Simulation summary

## KPtAu3C6N6 (No. 149)
r²SCAN results
remark: doubtful
length of lattice vector c: 7.967 Å

## Sn2BiNbO6 (No. 146), +4.5% uniaxial strain parallel to [11-20]
r2SCAN+rVV10 results
length of lattice vector c: 19.28 Å
ρ_calc: 5.983 g/cm^3
avg. NN distance r_NN: 2.062 Å
minimum distance from O to its nearest neighbors: 1.979 Å
maximum first-shell O–neighbour separation r_max: 2.388 Å
mean strain normal to the load axis: -1.886 %

## Cu3Sn2Sb (No. 123)
r²SCAN results
remark: doubtful
length of lattice vector c: 11.31 Å

## SnSeHBr (No. 160)
r2SCAN+D3(BJ) results
remark: doubtful: two programs disagree under rev-vdW-DF2
length of lattice vector c: 20.43 Å

## ZnHgSSe (No. 156), under biaxial strain of -1.5% in the (10-10) plane
PBEsol results
length of lattice vector c: 6.585 Å
ρ_calc: 6.650 g/cm^3
avg. NN distance r_NN: 2.394 Å
minimum distance from Hg to its nearest neighbors: 2.523 Å
maximum first-shell Hg–neighbour separation r_max: 2.614 Å
lattice strain Δd/d_0 of the (10-10) planes: 1.614 %

## antimony telluride (No. 166), under biaxial strain of +1.5% in the (10-10) plane
r2SCAN+D3(BJ) results
length of lattice vector c: 59.79 Å
ρ_calc: 6.510 g/cm^3
avg. NN distance r_NN: 3.008 Å
minimum distance from Sb to its nearest neighbors: 2.959 Å
maximum first-shell Sb–neighbour separation r_max: 3.215 Å
lattice strain Δd/d_0 of the (10-10) planes: -1.332 %
expt.: unstrained Sb2Te3 (tetradymite, R-3m): density = 6.44 g/cm³

## Au2InGaS4 (I-42m)
r²SCAN results
remark: doubtful: two programs disagree under PBEsol
length of lattice vector c: 11.68 Å

## LaPtSbO6 (P312), -1.6% biaxial strain in the (10-10) plane
HSE06 results
length of lattice vector c: 5.118 Å
ρ_calc: 7.478 g/cm^3
avg. NN distance r_NN: 2.036 Å
minimum distance from Pt to its nearest neighbors: 1.999 Å
maximum first-shell Pt–neighbour separation r_max: 2.008 Å
lattice strain Δd/d_0 of the (10-10) planes: 1.538 %

## WNi4 (No. 87), +1.2% uniaxial strain parallel to [110]
r²SCAN results
length of lattice vector c: 3.494 Å
ρ_calc: 12.17 g/cm^3
avg. NN distance r_NN: 2.500 Å
minimum distance from Ni to its nearest neighbors: 2.498 Å
maximum first-shell Ni–neighbour separation r_max: 2.575 Å
mean strain normal to the load axis: -0.407 %
expt.: unstrained WNi4 (body-centred tetragonal, I4/m): a = 5.73, c = 3.55 Å

## CaRhCoP2 (No. 119), under biaxial strain of -0.75% in the (100) plane
PBEsol results
length of lattice vector c: 9.477 Å
ρ_calc: 6.114 g/cm^3
avg. NN distance r_NN: 2.424 Å
minimum distance from Ca to its nearest neighbors: 2.975 Å
maximum first-shell Ca–neighbour separation r_max: 3.075 Å
lattice strain Δd/d_0 of the (100) planes: 0.508 %

## LaYO3 (R-3), -0.75% biaxial strain in the (11-20) plane
HSE06 results
length of lattice vector c: 15.42 Å
ρ_calc: 5.785 g/cm^3
avg. NN distance r_NN: 2.270 Å
minimum distance from Y to its nearest neighbors: 2.245 Å
maximum first-shell Y–neighbour separation r_max: 2.336 Å
lattice strain Δd/d_0 of the (11-20) planes: 0.659 %

## C40 TaSi2 (P6422), +1% uniaxial strain along [11-20]
r²SCAN results
length of lattice vector c: 6.546 Å
ρ_calc: 9.031 g/cm^3
avg. NN distance r_NN: 2.567 Å
minimum distance from Ta to its nearest neighbors: 2.603 Å
maximum first-shell Ta–neighbour separation r_max: 2.854 Å
mean strain normal to the load axis: -0.147 %
expt.: unstrained TaSi2 (C40, P6222): density = 9140 kg/m³, or 9.14 g/cm³; unstrained TaSi2 (hexagonal, P6222): c = 6.567 Å

## tungsten carbide (No. 129), under biaxial strain of +0.75% in the (100) plane
r²SCAN results
length of lattice vector c: 4.592 Å
ρ_calc: 15.37 g/cm^3
avg. NN distance r_NN: 2.170 Å
minimum distance from W to its nearest neighbors: 2.170 Å
maximum first-shell W–neighbour separation r_max: 2.319 Å
lattice strain Δd/d_0 of the (100) planes: -0.576 %
expt.: unstrained WC (P-6m2): density = 15.8 g/cm³ (ceramic, sintered)

## KTlInTiCl6 (R3), +2% biaxial strain in the (11-20) plane
HSE06 results
length of lattice vector c: 17.83 Å
ρ_calc: 3.253 g/cm^3
avg. NN distance r_NN: 2.653 Å
minimum distance from K to its nearest neighbors: 3.186 Å
maximum first-shell K–neighbour separation r_max: 3.330 Å
lattice strain Δd/d_0 of the (11-20) planes: -1.979 %

## In6GaN7 (No. 146), -2.4% uniaxial strain parallel to [1-100]
r²SCAN results
length of lattice vector c: 8.578 Å
ρ_calc: 6.852 g/cm^3
avg. NN distance r_NN: 2.082 Å
minimum distance from Ga to its nearest neighbors: 1.961 Å
maximum first-shell Ga–neighbour separation r_max: 1.973 Å
mean strain normal to the load axis: 0.738 %

## Sc3FeGa3Ge2 (No. 189), under biaxial strain of +2% in the (10-10) plane
r²SCAN results
length of lattice vector c: 4.038 Å
ρ_calc: 5.811 g/cm^3
avg. NN distance r_NN: 2.591 Å
minimum distance from Ga to its nearest neighbors: 2.534 Å
maximum first-shell Ga–neighbour separation r_max: 2.681 Å
lattice strain Δd/d_0 of the (10-10) planes: -1.336 %

## Co3Ga2In2 (R-3m), -1.5% biaxial strain in the (10-10) plane
r²SCAN results
length of lattice vector c: 19.36 Å
ρ_calc: 8.902 g/cm^3
avg. NN distance r_NN: 2.418 Å
minimum distance from In to its nearest neighbors: 2.540 Å
maximum first-shell In–neighbour separation r_max: 3.239 Å
lattice strain Δd/d_0 of the (10-10) planes: 1.540 %

## tetradymite-type Bi2Se2Te, under biaxial strain of +4.5% in the (11-20) plane
HSE06+D3 results
length of lattice vector c: 31.41 Å
ρ_calc: 7.040 g/cm^3
avg. NN distance r_NN: 2.926 Å
minimum distance from Bi to its nearest neighbors: 2.847 Å
maximum first-shell Bi–neighbour separation r_max: 3.255 Å
lattice strain Δd/d_0 of the (11-20) planes: -1.742 %
expt.: unstrained Bi2Se2Te (skippenite, R-3m): a = 4.183, c = 29.12 Å; unstrained Bi2Se2Te (tetradymite structure, R-3m): density = 7.94 g/cm³ (from X-ray cell)

## Hf4Nb4Mo (I4/mmm), -2.4% uniaxial strain along [100]
r²SCAN results
length of lattice vector c: 3.367 Å
ρ_calc: 11.34 g/cm^3
avg. NN distance r_NN: 2.806 Å
minimum distance from Mo to its nearest neighbors: 2.816 Å
maximum first-shell Mo–neighbour separation r_max: 2.816 Å
mean strain normal to the load axis: 0.802 %

## BaMgCu2P2 (P-3m1), -3% biaxial strain in the (10-10) plane
r²SCAN results
length of lattice vector c: 7.593 Å
ρ_calc: 5.392 g/cm^3
avg. NN distance r_NN: 2.540 Å
minimum distance from Cu to its nearest neighbors: 2.349 Å
maximum first-shell Cu–neighbour separation r_max: 2.397 Å
lattice strain Δd/d_0 of the (10-10) planes: 2.430 %

## In2Au2Sn3 (I4/mmm), +1.5% uniaxial strain along [010]
PBEsol results
length of lattice vector c: 29.27 Å
ρ_calc: 10.10 g/cm^3
avg. NN distance r_NN: 3.060 Å
minimum distance from In to its nearest neighbors: 2.952 Å
maximum first-shell In–neighbour separation r_max: 3.717 Å

## Ti3Pt4Bi4 (No. 121), under biaxial strain of -2% in the (100) plane
HSE06 results
length of lattice vector c: 12.10 Å
ρ_calc: 12.00 g/cm^3
avg. NN distance r_NN: 2.648 Å
minimum distance from Pt to its nearest neighbors: 2.582 Å
maximum first-shell Pt–neighbour separation r_max: 2.762 Å
lattice strain Δd/d_0 of the (100) planes: 2.512 %

## AgCuBi (No. 139), -2.4% uniaxial strain parallel to [100]
r²SCAN results
length of lattice vector c: 13.11 Å
ρ_calc: 10.53 g/cm^3
avg. NN distance r_NN: 2.725 Å
minimum distance from Ag to its nearest neighbors: 2.642 Å
maximum first-shell Ag–neighbour separation r_max: 3.187 Å
mean strain normal to the load axis: 0.768 %

## Rb3TcO4 (No. 121), +2% uniaxial strain parallel to [100]
HSE06 results
length of lattice vector c: 8.261 Å
ρ_calc: 4.003 g/cm^3
avg. NN distance r_NN: 2.185 Å
minimum distance from Rb to its nearest neighbors: 2.774 Å
maximum first-shell Rb–neighbour separation r_max: 2.949 Å
mean strain normal to the load axis: -0.906 %

## Pu2Rh2In (No. 127), +1.6% uniaxial strain parallel to [100]
PBEsol results
length of lattice vector c: 3.643 Å
ρ_calc: 13.28 g/cm^3
avg. NN distance r_NN: 2.781 Å
minimum distance from Pu to its nearest neighbors: 2.759 Å
maximum first-shell Pu–neighbour separation r_max: 2.942 Å
mean strain normal to the load axis: -0.628 %

## Pt5S2Se4Te4 (No. 156)
r2SCAN+D3(BJ) results
remark: doubtful
length of lattice vector c: 25.66 Å

## Mn5Fe2Co3 (No. 123), under biaxial strain of +2% in the (100) plane
PBEsol results
length of lattice vector c: 14.28 Å
ρ_calc: 8.428 g/cm^3
avg. NN distance r_NN: 2.429 Å
minimum distance from Fe to its nearest neighbors: 2.418 Å
maximum first-shell Fe–neighbour separation r_max: 2.425 Å
lattice strain Δd/d_0 of the (100) planes: -2.221 %

## Ir3Te4 (No. 166), under biaxial strain of -1.6% in the (11-20) plane
r²SCAN results
length of lattice vector c: 35.90 Å
ρ_calc: 11.02 g/cm^3
avg. NN distance r_NN: 2.622 Å
minimum distance from Te to its nearest neighbors: 2.659 Å
maximum first-shell Te–neighbour separation r_max: 2.689 Å
lattice strain Δd/d_0 of the (11-20) planes: 1.252 %

## PZT 75/25 (No. 123), at a pressure of 2 GPa
r²SCAN results
remark: doubtful
length of lattice vector c: 16.32 Å

## AgCu4In3 (No. 156)
PBEsol results
remark: doubtful
length of lattice vector c: 17.16 Å

## NiCu4In3 (No. 156)
PBEsol results
remark: doubtful
length of lattice vector c: 16.71 Å

## In3Al3P5Sb (No. 156), under biaxial strain of +1.5% in the (10-10) plane
r²SCAN results
length of lattice vector c: 20.54 Å
ρ_calc: 3.920 g/cm^3
avg. NN distance r_NN: 2.480 Å
minimum distance from Al to its nearest neighbors: 2.378 Å
maximum first-shell Al–neighbour separation r_max: 2.680 Å
lattice strain Δd/d_0 of the (10-10) planes: -1.067 %